Simulation summary

GaTeBr (space group Pnnm), (010) surface / r2SCAN+rVV10 / surface energy 0.12 J/m2
orthorhombic AgIn32As7P24 (010) (space group Cmm2, #35) / r2SCAN+rVV10 / surface energy 0.77 J/m2
tetragonal V5SiC2 (114) (space group I4/mcm, #140) / r2SCAN / surface energy 3.01 J/m2
Th5Si4 (space group P41212), (001) surface / r2SCAN / surface energy 1.25 J/m2
orthorhombic Ru2Ir (010) (space group Cmcm, #63) / r2SCAN+rVV10 / surface energy 3.43 J/m2
tetragonal ordered Sn0.25Ge0.75 (100) (space group P-4m2, #115) / r2SCAN+rVV10 / surface energy 1.08 J/m2
orthorhombic Mn8Si (010) (space group Fmm2, #42) / r2SCAN / surface energy 1.54 J/m2
triclinic Sr16GeSi7O32 (111) (space group P1, #1) / r2SCAN / surface energy 0.93 J/m2
Pt (space group Fm-3m), (100) surface / r2SCAN / surface energy 2.09 J/m2; vs measured: Pt (Fm-3m): mean surface energy = 2.28 J/m² (solid at melting point)
RbSb2Se4 (space group P-1), (011) surface / r2SCAN+rVV10 / surface energy 0.25 J/m2
monoclinic Hg3TeS2 (021) (space group Cc, #9) / r2SCAN+rVV10 / surface energy 0.41 J/m2
monoclinic Y2Ge2O7 (101) (space group P2_1/m, #11) / r2SCAN / surface energy 0.96 J/m2
kesterite Ag2ZnSiS4 (213) / r2SCAN+rVV10 / surface energy 0.69 J/m2
huntite CaMg3(CO3)4 (10-11) / r2SCAN / surface energy 0.60 J/m2
triclinic Mo11RuSi24 (1-10) (space group P1, #1) / r2SCAN / surface energy 1.77 J/m2
triclinic Ag8InGa7Se8S8 (1-21) (space group P1, #1) / r2SCAN / surface energy 0.39 J/m2